DFT results

r²SCAN+rVV10 with HSE06 band edges gives ZrTe2(0001) on top of La2SiO5(10-1) (remark: this method failed a lab check: a barrier's change between two metals on one substrate) an electron Schottky barrier of 4.36 eV and a hole Schottky barrier of 1.88 eV.
r²SCAN+rVV10 predicts that hexagonal Co(10-10) deposited on Sb2Se3(101) has a d_min (film–substrate) of 2.38 Å and an interfacial dipole of -0.498 eV.
r²SCAN+rVV10 with HSE06 band edges gives ZnFe2O4(110) on top of Mg2GeO4(110) a valence-band offset (film minus the substrate) of 1.66 eV and a conduction-band offset (film minus the substrate) of -0.705 eV.
r²SCAN+rVV10 predicts that SrNb4O6(001) deposited on CuCrO2(1-102) has a d_min (film–substrate) of 2.08 Å and an interfacial dipole of -0.826 eV.
r²SCAN+rVV10 with HSE06 band edges gives P63/mmc WS2(0001) on P63/mmc CuAlO2(10-10) a valence-band offset (film minus the substrate) of 0.668 eV and a conduction-band offset (film minus the substrate) of -1.33 eV.
r²SCAN+rVV10 with HSE06 band edges gives TiAlN2(001) [rock salt (100)] on top of Sc2Se3(111) (remark: this method failed a lab check: a barrier's change between two metals on one substrate) an electron Schottky barrier of 0.136 eV and a hole Schottky barrier of 1.11 eV.
r²SCAN for the defects, against the other code's G0W0 band edges predicts that rhombohedral TlInS2 (space group R-3m) has a p-type limit of E_F − E_V(G0W0) of 0.12 eV and an n-type doping limit below the G0W0 CBM of -0.09 eV.
r²SCAN+rVV10 predicts that AuSn(10-11) deposited on BaSe(100) (remark: this method failed a lab check: work of separation) has an interfacial work of separation of 0.886 J/m2.
r²SCAN+rVV10 gives P-3m1 SiTe2(10-10) on P42/nmc Nb4O5(201) an interfacial work of separation of 1.37 J/m2, a d_min (film–substrate) of 2.75 Å and a contact potential difference V_CPD of 0.885 eV.
r²SCAN+rVV10 gives Fm-3m Al(111) on F-43m NiMnSb(111) an interfacial work of separation of 2.47 J/m2, a d_min (film–substrate) of 2.49 Å and a contact potential difference V_CPD of 0.193 eV.
r²SCAN+rVV10 predicts that Nb3Te4(10-10) deposited on rhombohedral LaAlO3(10-14) (remark: this method failed a lab check: work of separation) has an interfacial work of separation of 1.40 J/m2.
r²SCAN+rVV10 with HSE06 band edges gives Fm-3m Ag(110) on Pbcm TlF(100) (remark: this method failed a lab check: a barrier's change between two metals on one substrate) an electron Schottky barrier of 0.695 eV and a hole Schottky barrier of 2.80 eV.